DFT results

tailed-C7 adsorbed on Ru(10-15), tailed-C7: a ring of six bare carbon atoms with a seventh on it / rev-vdW-DF2 / shortest bond from adsorbate C to surface Ru 2.02 Å / longest C-C bond length within the adsorbate 1.52 Å